Simulation summary

Within HISS, an As dangling bond (backed by two Ga) with added Cl near the interface of Al2O3 on As-terminated GaAs(001) (0.7 Å into the GaAs from interface 1, the upper As-terminated (001) face of GaAs against Al2O3) (remark: one site in one model; shallow levels aren't counted; a lower structure may be missing; the passivant doesn't stay bonded at the defect; the defect moves or rebonds away from this site) is found to have a stable charge across the gap of GaAs of 0.00 e.